formula; symmetry; case; theory; remark; result
threefold-coordinated N with a dangling bond (bonded to three Al) near the Al2O3/Al0.25Ga0.75N(0001) interface; -; 1.1 Å into the Al0.25Ga0.75N from interface 2, the N face, (000-1), of Al0.25Ga0.75N against Al2O3, total charge +1, reaction: among the atoms of N-H + H on an anion, a step that breaks N-H, Al-O and O-H and forms N-H and O-H; HSE06; "one path at one site in one model; a more direct path may be much lower; not checked against measurements"; "activation barrier in the forward direction 2.02 eV; backward barrier 1.08 eV"
amorphous InZnO_x (In/Zn = 1/1); -; "Zn atom (bonded to 4 O; 3.93 Å from the defect) at an O vacancy holding one H (charge +1; as H on metal; the missing O was bonded to 4 In; nearest metals In at 2.1 Å, In at 2.2 Å, In at 2.8 Å, Zn at 3.2 Å and In at 3.2 Å)"; HSE06 on r²SCAN geometries; "such values missed their lab check; a learned potential made the glass; includes a lasting rearrangement of the glass"; C_Q(⁶⁷Zn) 28.2 MHz
solid SnF4; I4/mmm; etch reaction SnF4(s) + 2 Hhfac(g) → SnF2(hfac)2(g) + 2 HF(g); RPBE//r²SCAN+rVV10; only r2SCAN+rVV10 has a lab check's verdict; net reaction energy per atom removed 0.36 eV
amorphous Si3N4 with 4.3 NH2 and 4.3 NH per 100 Å² of surface; -; reaction Mo(C6H6)2 → Mo(C6H6)* + C6H6, 1.16 nm² periodic slab model; r²SCAN+rVV10; "not checked against measurements; its edge-sharing tetrahedra may be unusually reactive; one patch of a glass that a learned potential made; the slab has a lower form"; energy of desorption of the volatile product 0.53 eV
Sr–Cd pair (neutral atoms, isolated); -; spin-polarized (unrestricted), lowest state found; scalar-relativistic r²SCAN; -; "spin-squared expectation value ⟨S²⟩ at 1.3 Å 2.02; spin-squared expectation value ⟨S²⟩ at 1.4 Å 2.01; spin-squared expectation value ⟨S²⟩ at 1.5 Å 2.01; spin-squared expectation value ⟨S²⟩ at 1.6 Å 2.01; spin-squared expectation value ⟨S²⟩ at 1.8 Å 2.01; spin-squared expectation value ⟨S²⟩ at 2 Å 2.01"
Cu(111) with 4.6×10¹⁴ cm⁻² F adsorbed on the terrace; -; etch step *CuF + *F → CuF2(g) (the Cu is an adatom, and takes F from the terrace), in-plane supercell area: 0.88 nm2; r²SCAN+rVV10; not checked against measurements; "activation energy from the initial state 0.25 eV; reverse activation energy from the adsorbed products 0.64 eV"
tetragonal (P42/nmc) phase of ZrO2 doped with Ca on 3.12% of cation sites, with 1.56% of the O sites vacant for charge compensation; -; epitaxially strained to the (111) plane of the polar phase at +1% biaxial strain, in its own lowest-energy orientation, single Zr31CaO63 SQS; PBEsol; not checked against measurements; "short lattice constant of the pseudocubic cell 5.099 Å; intermediate axis length of the pseudocubic unit cell 5.100 Å; pseudocubic long-axis length 5.200 Å"
reaction TiBr* + H* → Ti* + HBr* on Si-terminated TiSi(210) (axes b < c < a); -; -; rev-vdW-DF2; "this method missed its lab check; no saddle, and the path may rise further"; peak energy of the proposed reaction pathway with respect to the separately adsorbed reactants 2.45 eV
gaseous Ir(PF3)3; -; name: tris(trifluorophosphine)iridium; ωB97X-D3(BJ); -; "distance from the Ir centre to the nearest ligand P atom 2.149 Å; largest Ir–P separation between centre and ligand 2.205 Å; smallest ∠(P–Ir–P) 97 °; largest P–Ir–P bond angle 147 °"
amorphous oxide with a metal composition of In:Ga:Zn = 3:2:1; -; "O atom (of a hydroxyl; neighbours Ga at 1.89 Å (which has 3 O), In at 2.13 Å (6 O); H at 1.008 Å; 1.01 Å from the defect) at an O vacancy holding two H (charge +2; as one H on metal and a hydroxyl; the missing O was bonded to 2 In, 1 Ga and 1 Zn; nearest metals Ga at 1.9 Å, Zn at 2.4 Å, In at 2.7 Å, In at 3.0 Å and In at 3.7 Å)"; r2SCAN; "such values missed their lab check; a learned potential made the glass"; "oxygen-17 quadrupolar coupling C_Q 5.31 MHz; quadrupolar asymmetry 0.62"
chlorine at the coincidence-lattice interface of iridium (111) with the (0001) face of β-phase Si3N4; -; 1 solute per 1.60 nm², 25:3 surface unit cell match, twist angle 30°, Si3N4 strain 3.2% and 3.2%; r2SCAN; "this method missed its lab check; an idealized interface, with no sites tried inside the Si3N4; may not be fully relaxed"; "free-surface minus interface segregation energy per solute atom (Rice-Wang, negative = embrittling), with the solute on the Ir fracture surface -2.02 eV; segregation-induced change in ideal work of fracture per unit area, solute ending up on the Ir fracture surface -0.20 J/m2"
methylated amorphous SiO2 as a model for SiOCH, with 2.8 Si–CH3 nm⁻² and 1.4 OH nm⁻²; -; "reaction [C2H3O2]* + MoCl5 → Cl* + [C2H3O2]MoCl4 at a full inhibitor layer of acetic acid (bound by AcOH + OH* → C2H3O2* + H2O; 0.7 per nm²), 1.45 nm² periodic slab model"; r²SCAN+rVV10; "not checked against measurements; one patch of a glass that a learned potential made; the slab may have a lower form"; "reaction energy before product desorption, relative to the separated reactants -0.12 eV; ΔE_r for non-interacting reactants going to non-interacting products -0.11 eV"
O-doped zinc-blende Ga0.75Sc0.25N with 6.25% anion substitution and compensating cation vacancies on 2.08% of cation sites; -; no applied stress, one SQS realization with cell contents Ga35Sc12N45O3; r2SCAN; not checked against measurements; lattice constant a 4.593 Å
diamond cubic Si; Fd-3m; Zn substitutional paired with a C substitutional, net magnetization 1 μB (q = -1), 0 μB (q = -2); HSE06 + one-dimensional multiphonon theory; "the carrier changes its orbital on the way; such values missed their lab check badly, and real capture can be far faster"; "electron capture cross section by direct multiphonon emission at 300 K for the defect in charge state -1 7e-19 cm²; electron capture cross section by direct multiphonon emission at 150 K for the defect in charge state -1 4.8e-20 cm²; electron capture cross section by direct multiphonon emission at 450 K for the defect in charge state -1 2.6e-18 cm²; C_n (300 K, direct multiphonon capture, defect charge q = -1 before capture) 1.5e-11 cm³/s; local Arrhenius activation energy of the electron-capture cross-section σ_n at about 300 K, trap charge -1 before capture 0.09 eV"
the gas-phase dissociation HfI → Hf + I; -; -; ωB97M-V//ωB97X-D3(BJ); "not checked against measurements; includes a large, rough spin-orbit shift; an atom's spin-orbit lowering may be too small"; bond dissociation energy (BDE) at 0 K 3.34 eV
zincblende SiGe; -; interstitial H paired with C replacing Si, an ordered alloy, charge 0, spin 1/2, about C3v symmetry, nucleus: H with 1 C at 1.11 Å, part of the defect, 2.16 Å from the atom with the most spin; HSE06; -; "¹H A-tensor principal component of least magnitude 11.4 MHz; intermediate-magnitude principal value of the ¹H hyperfine tensor -40.6 MHz; largest-magnitude eigenvalue of A(¹H) -40.6 MHz"
gaseous SeO(OH)2; -; name: dihydroxooxoselenium; ωB97M-V//ωB97X-D3(BJ); -; "Se 4p contribution to the orbital occupied by the extra electron in the fragmented anion 52 %; O 2p contribution to the orbital occupied by the extra electron in the fragmented anion 45 %; RMS radius of the excess-electron orbital in the fragmented anion 1.6 Å"
Zn(CH3)2 + SiH3N(CH3)2 → Zn(N(CH3)2)(CH3) + SiH3CH3 (ligand exchange, gas phase); -; -; transition-state theory with Eckart tunneling on PBE0-D3(BJ)//ωB97X-D3(BJ); not checked against measurements; "log10 of the high-pressure-limit rate constant (cm³ molecule⁻¹ s⁻¹) at 100 °C -26.2; log10 of the high-pressure-limit rate constant (cm³ molecule⁻¹ s⁻¹) at 200 °C -23.8; log10 of the high-pressure-limit rate constant (cm³ molecule⁻¹ s⁻¹) at 300 °C -22.3; log10 of the high-pressure-limit rate constant (cm³ molecule⁻¹ s⁻¹) at 400 °C -21.2"
gaseous 4-MeC6H4NH2; -; name: 4-methylaniline; ωB97X-D3(BJ); -; "length of the N–H bond 1.008 Å; length of the N–C bond 1.402 Å; shortest C–C bond 1.393 Å; maximum C-C bond length 1.511 Å; shortest C–H bond 1.095 Å; largest carbon–hydrogen bond length 1.104 Å"
antiparallel bilayer of MgCl2 on H-MoTe2 midway between AbA BaC and AbA CbA stacking; -; stacking order: bottom → top, anions: uppercase, in-plane lattices: strained to match; LDA; not checked against measurements; "total energy referenced to the AbA BaC-stacked structure 13.41 meV per unit cell; d_int (distance between the layers' facing atomic planes) 3.443 Å; change in electrostatic potential from the bottom vacuum to the top vacuum 159.1 mV"
Ti-doped orthorhombic Pbcn Hf0.5Zr0.5O2 with 9.38% of cation sites doped; -; no applied stress, one SQS realization with cell contents Zr15Hf14Ti3O64; r²SCAN+rVV10; not checked against measurements; calculated band gap E_g (counting any defect levels) 3.95 eV
the gas-phase dissociation Co(CO)2(NO)(NCMe)⁺ → Co(CO)(NO)(NCMe) + CO⁺; -; NCMe: acetonitrile; ωB97M-V//ωB97X-D3(BJ); "not checked against measurements; spin-contaminated"; dissociation energy D_0 8.84 eV
O migration (outward) at IrSi(011) (Si termination); -; axes b < a < c, 1.3 O atoms/nm², from its most stable site 2.15 to 4.3 Å deep to that up to 2.15 Å deep; RPBE + harmonic transition-state theory on rescaled rev-vdW-DF2 geometries and vibrations; "not checked against measurements; a whole plane shifted sideways, so it may depend on the slab's size"; "log10 of the rate coefficient in 1/s at 200 °C 7.5; log10 of the rate coefficient in 1/s at 300 °C 8.4; log10 of the rate coefficient in 1/s at 400 °C 9.0"
the aqueous equilibrium [Ga(H2O)6]³⁺ + C3H5NO2S²⁻ ⇌ [Ga(C3H5NO2S)(H2O)3]⁺ + 3 H2O; -; ligand, in any protonation state: L-cysteinate; ωB97M-V/C-PCM//B3LYP-D4 with no outer waters; the same calculation in ωB97M-V/SMD missed its lab check; lg K for complex formation at 25 °C 51.9
amorphous TiO2 with 4.1 OH per nm²; -; reaction O-H* + hexyne → O-(hexyne·H)* (hexyne = 3-hexyne), 1.46 nm² cell; ωB97M-V//r²SCAN+rVV10; "not checked against measurements; one patch of a glass that a learned potential made"; reaction energy before product desorption, relative to the separated reactants -1.24 eV
gaseous TaO2F; -; name: fluorodioxotantalum; binary-encounter-Bethe (BEB) theory on Hartree-Fock orbitals with an ωB97M-V threshold; "not checked against measurements; Hartree-Fock's electronic state may differ from DFT's"; "σ_ion (total, electron impact, 100 eV) 7.63 Å²; σ_ion (total, electron impact, 200 eV) 6.70 Å²; σ_ion (total, electron impact, 500 eV) 4.27 Å²; σ_ion (total, electron impact, 1000 eV) 2.68 Å²"
gas-phase dissociative electron attachment e⁻ + In(EtCp)Me2 → In(EtCp)Me + CH3⁻; -; -; r²SCAN-D4//ωB97X-D3(BJ); not checked against measurements; thermochemical onset at 0 K 2.37 eV
Σ11 (77-1)/(-5-57)[1-10] asymmetric tilt grain boundary in diamond-cubic Ge; -; -; r2SCAN; not checked against measurements; ideal work of cleavage of the bulk crystal on the GB planes 2.37 J/m2
gaseous CoI; -; name: cobalt monoiodide; ωB97M-V//ωB97X-D3(BJ); not checked against measurements; "first vertical ionization energy 8.39 eV; adiabatic ionization potential 8.39 eV"
amorphous oxide with a metal composition of In:Ga:Zn = 3:1:1; -; O atom (bonded to 4 In at 2.11 to 2.18 Å), defect-free quenched configuration #4; r²SCAN with semicore states; "such values missed their lab check; a learned potential made the glass"; oxygen-17 quadrupolar coupling C_Q -2.28 MHz
amorphous InGaO_x (In/Ga = 1/1); -; "In atom (with a share of the trapped electrons; neighbours O at 2.15, 2.23, 2.31, 2.48, 2.56 and 2.58 Å; nearest metal In at 2.87 Å; 3.04 Å from the defect) at interstitial H (charge -1; as a hydroxyl; nearest metals In at 2.7 Å, In at 2.7 Å, Ga at 2.9 Å, In at 3.0 Å and In at 3.0 Å)"; HSE06 ΔSCF on r²SCAN geometries; "not checked against measurements; a learned potential made the glass; metals trap two of the electrons, and in HSE06 such forms are almost never as stable as charge +1; without the cell's charged background, about 0.2 eV higher per unit of positive charge"; In 3d binding energy relative to the average for indium in the defect-free film -0.44 eV
MoCl* → Mo* + Cl* on hexagonal MoSi2(10-11) (Si-terminated); -; -; harmonic transition-state theory on optB88-vdW//rev-vdW-DF2; the same calculation in rev-vdW-DF2 missed its lab check on barriers; "log10 of the forward rate constant in s⁻¹ at 200 °C -1.5; log10 of the forward rate constant in s⁻¹ at 300 °C 0.9; log10 of the forward rate constant in s⁻¹ at 400 °C 2.6; log10 of the backward rate constant in site⁻¹ s⁻¹ at 300 °C and unit coverages 7.5"